First-principles data

Eu3Mg5Ge5 [Pnma] | DFT-r2SCAN | states at the Fermi level 0.17 per eV per atom
Ca4CuIn [C2/c] | DFT-r2SCAN | states at the Fermi level 0.61 per eV per atom
Mn3Zn5 [Cmmm] | DFT-r2SCAN | states at the Fermi level 0.40 per eV per atom
MnPd5Al2 [I4/mmm] | DFT-r2SCAN | states at the Fermi level 0.33 per eV per atom
Y4Rh2Zn [P4/mmm] | DFT-r2SCAN | states at the Fermi level 0.81 per eV per atom
TaFeRhPt [Pmmm] | DFT-r2SCAN | states at the Fermi level 0.30 per eV per atom
Gd7Pt3 [P63mc] | DFT-r2SCAN | states at the Fermi level 0.61 per eV per atom
Hf2AsP [R3m] | DFT-r2SCAN | states at the Fermi level 0.11 per eV per atom
BaIn2Al2 [P4/nmm] | DFT-r2SCAN | states at the Fermi level 0.22 per eV per atom
SrLa3In4 [P4/mmm] | DFT-r2SCAN | states at the Fermi level 0.63 per eV per atom
MnPd8Te2 [C2/m] | DFT-r2SCAN | states at the Fermi level 0.39 per eV per atom
Yb2Cd(BO3)2 [C2/m] | DFT-r2SCAN | states at the Fermi level 0.38 per eV per atom
La8SiSe4S3 [R-3m] | r2SCAN+rVV10 | states at the Fermi level 0.47 per eV per atom
cubic BaFeO3 [Pm-3m] | r2SCAN+U | states at the Fermi level 0.17 per eV per atom
AuAsTeO6 [P-31c] | DFT-r2SCAN | states at the Fermi level 0.076 per eV per atom
Zr3Rh5 [Cmmm] | DFT-r2SCAN | states at the Fermi level 0.40 per eV per atom
Ca2Pt6As [C2/m] | DFT-r2SCAN | states at the Fermi level 0.47 per eV per atom
Nb2W5 [R-3m] | DFT-r2SCAN | states at the Fermi level 0.41 per eV per atom
YMg11Rh [C2/m] | DFT-r2SCAN | states at the Fermi level 0.56 per eV per atom
YRhGa2 [Cmcm] | DFT-r2SCAN | states at the Fermi level 0.64 per eV per atom
TiIr4Zn2Sn [P4/mmm] | DFT-r2SCAN | states at the Fermi level 0.24 per eV per atom
ZrPd3Au4 [Immm] | DFT-r2SCAN | states at the Fermi level 0.28 per eV per atom
CaNi6Si4 [P-6m2] | DFT-r2SCAN | states at the Fermi level 0.45 per eV per atom
Zr4Co3Si [Pm] | DFT-r2SCAN | states at the Fermi level 0.58 per eV per atom
Zr2Te3 [R-3] | r2SCAN+rVV10 | states at the Fermi level 0.43 per eV per atom
K3Ce3PuSe8 [R-3m] | r2SCAN+rVV10 | states at the Fermi level 1.07 per eV per atom
Pd5Cu5Au2 [C2/m] | DFT-r2SCAN | states at the Fermi level 0.38 per eV per atom
Ca2Ni3ZnGe4 [P-4m2] | DFT-r2SCAN | states at the Fermi level 0.43 per eV per atom
SrAgAu2Al2 [P-3m1] | DFT-r2SCAN | states at the Fermi level 0.26 per eV per atom
TaNi15Ge4 [P4/mmm] | DFT-r2SCAN | states at the Fermi level 0.21 per eV per atom
Ca7Pd4Sn13 [P4/m] | DFT-r2SCAN | states at the Fermi level 0.39 per eV per atom
V5Ge [Cmmm] | DFT-r2SCAN | states at the Fermi level 0.81 per eV per atom